First-principles data

r2SCAN+rVV10 predicts that Cs3ScBr6 (Fm-3m, no. 225) has a net magnetization of 0.00 Bohr magnetons per atom.